Simulation summary

an isolated pair of neutral Ar and Cs atoms, lowest electronic state found, the interaction energy over the bare nuclei's repulsion
functional: scalar-relativistic r²SCAN
remark: not checked against measurements
Coulomb screening function at an internuclear distance of 0.25 Å: 0.178
Coulomb screening function at an internuclear distance of 0.3 Å: 0.140
Coulomb screening function at an internuclear distance of 0.35 Å: 0.110
Coulomb screening function at an internuclear distance of 0.4 Å: 0.0886
Coulomb screening function at an internuclear distance of 0.45 Å: 0.0727
Coulomb screening function at an internuclear distance of 0.5 Å: 0.0607

gas-phase reaction WOCl4 + NH3 → WOCl3(NH2) + HCl
functional: transition-state theory on CCSD(T)//PBE0-D3(BJ)
remark: not checked against measurements; the barrier from the reactants' complex may be much higher
log10 of the pseudo-first-order rate constant in s⁻¹ at 100 Pa of co-reactant and 200 °C: -3.6
log10 of the pseudo-first-order rate constant in s⁻¹ at 100 Pa of co-reactant and 300 °C: -2.5
log10 of the pseudo-first-order rate constant in s⁻¹ at 100 Pa of co-reactant and 400 °C: -1.7

amorphous indium-zinc oxide (5:1 In:Zn), O atom (neighbours In at 2.09 Å (which has 6 O), In at 2.11 Å (6 O), In at 2.19 Å (5 O); 3.45 Å from the defect) at an O vacancy (charge 0; the missing O was bonded to 4 In; nearest metals In at 2.1 Å, In at 2.2 Å, In at 2.6 Å, In at 2.7 Å and Zn at 3.3 Å)
functional: HSE06 ΔSCF on r²SCAN geometries
remark: not checked against measurements; a learned potential made the glass; the structure isn't a minimum in HSE06
O 1s XPS binding energy shift vs. the mean over O atoms in the defect-free film: -0.99 eV

anosovite-type tritantalum pentanitride, Br-for-N substitution (BrN), occupying 8f with 3 Ta neighbours at an average 2.01 Å
functional: DD-RSH-CAM
dNN(Br–Ta) at q = +2: 2.54 angstrom
displacement of Br from the lattice site in charge state +2: 1.10 angstrom

reaction Ni(CH2CHCH2)2(g) + 3 AlH(CH3)2(g) → NiAl3(s) + 6 C2H2(g) + 19/2 H2(g)
functional: ωB97M(2) with measured sublimation enthalpies and rev-vdW-DF2's formation energy of the solid
remark: the same calculation in ωB97M-V missed its lab check
reaction enthalpy at 298 K: 12.31 eV

F on O's site in amorphous In-Ga-Zn oxide (In:Ga:Zn = 1:1:4), at an O site originally bonded to Ga at 1.85 Å, Ga at 1.85 Å, Zn at 1.92 Å
functional: DD-PBE0
remark: a learned potential made the glass; not checked against measurements; one site in one model; the ion has left its site, so it's more like an interstitial near a neutral vacancy; includes a lasting rearrangement of the glass
(+/-) thermodynamic transition level below the conduction band edge: -0.14 eV

freestanding (001)-oriented Hf0.5Zr0.5O2 thin film 6 cation layers thick, cut from the ferroelectric orthorhombic Pca2_1 phase, polar axis c, Hf and Zr in alternate planes, 1×2 cell, with 2 × (OH⁻ added on the positive face and H⁺ added on the negative face), doped with 1 Ti for Hf per 53 Å² cell, dopants in the outermost cation layer at the polarization's positive face
functional: r²SCAN+rVV10
remark: this method missed its lab check
segregation energy relative to the slab center (negative = favorable): -0.925 eV per Ti

Zr(NEtMe)4 adsorbed on Si(100)-(2×1), with one OH and one H on each dimer, and every OH on the same side of the row, coverage 0.42 per nm², reacted: ZrC12H33N4 (with H from the surface, on O)
functional: r²SCAN+rVV10
remark: not checked against measurements; other products may be lower
energy change on reactive adsorption of the gas-phase molecule (negative if exothermic): -2.51 eV